{"formula": "ordered MnSe1.5S0.5", "sg": "Pm", "case": "300 K", "xc": "r2SCAN+rVV10", "median speed (heat carriers along the best direction) [km/s]": 2.1, "median lifetime (heat carriers along the best direction) [ps]": 18}
{"formula": "MnBi2Se4", "sg": "C2/m", "case": "300 K", "xc": "r2SCAN+rVV10", "median speed (heat carriers along the worst direction) [km/s]": 1.1, "median lifetime (heat carriers along the worst direction) [ps]": 17}
{"formula": "Al2CaS4", "sg": "Cccm", "case": "600 K", "xc": "r2SCAN meta-GGA", "median speed (heat carriers along the best direction) [km/s]": 2.6, "median lifetime (heat carriers along the best direction) [ps]": 1.1}
{"formula": "HfP2S6", "sg": "R3", "case": "600 K", "xc": "r2SCAN+rVV10", "median speed (heat carriers along the worst direction) [km/s]": 1.5, "median lifetime (heat carriers along the worst direction) [ps]": 25}
{"formula": "Au2SrSe2", "sg": "I41/amd", "case": "300 K", "xc": "r2SCAN+rVV10", "median speed (heat carriers along the worst direction) [km/s]": 0.67, "median lifetime (heat carriers along the worst direction) [ps]": 4.8}
{"formula": "UNa2Te2O10", "sg": "C2/m", "case": "300 K", "xc": "r2SCAN meta-GGA", "median speed (heat carriers along the best direction) [km/s]": 2.4, "median lifetime (heat carriers along the best direction) [ps]": 3.8}
{"formula": "HfS2", "sg": "R-3m", "case": "300 K", "xc": "r2SCAN+rVV10", "median speed (heat carriers along the best direction) [km/s]": 2.6, "median lifetime (heat carriers along the best direction) [ps]": 18}
{"formula": "Pd4SrO8", "sg": "R-3m", "case": "300 K", "xc": "r2SCAN meta-GGA", "median speed (heat carriers along the best direction) [km/s]": 2.2, "median lifetime (heat carriers along the best direction) [ps]": 7.9}